Calculated properties

With PBE0, we obtain for GaSb a computed band gap of 1.45 eV. As measured, GaSb (F-43m) has a band gap of 0.72 eV (cubic, 300 K).